[revTPSS] chalcopyrite copper aluminium disulphide (I-42d, no. 122): calculated smallest direct band-gap energy Eg,dir = 1.86 eV [measured: band gap 3.5 eV (chalcopyrite, 298 K)]
[r2SCAN] cubic spinel cadmium indium oxide: calculated smallest direct band-gap energy Eg,dir = 1.63 eV